Calculated properties

WRe (space group Pm-3m)
functional: PW91
density of states within about 0.2 eV of the Fermi level: 0.875 states/eV per atom
Drude plasma energy (mean over directions): 8.760 eV
resistivity times mean free path, ρλ (mean over directions): 4.809 10⁻¹⁶ Ω m²

fluorite-type PtIn2
functional: PET-OMAD-S (machine-learned potential)
bulk modulus: 99 GPa